DFT results

crystal; symmetry; system; theory; remark; result
Ti-Co-Ga compound TiCoGa5; P4/mmm, No. 123; (112) surface, no spin; DFT-r2SCAN; -; work function 4.62 eV
strontium nickel oxide (Sr14Ni7O27); P3, No. 143; -; DFT-r2SCAN; the magnetic order is undecided; "site magnetic moment (max.) 1.58 μB; Js 0.04 T; energy of the lowest non-ferromagnetic order relative to the ferromagnetic state 0.0 meV per magnetic atom"
Ca7Mg2N6; C2/m; (20-1) surface; r²SCAN+U; -; specific surface energy 0.71 J m⁻²
mercury molybdenum telluride (HgMo2Te4); P-3m1, No. 164; -; r²SCAN+rVV10; -; formation energy per atom -0.25 eV/atom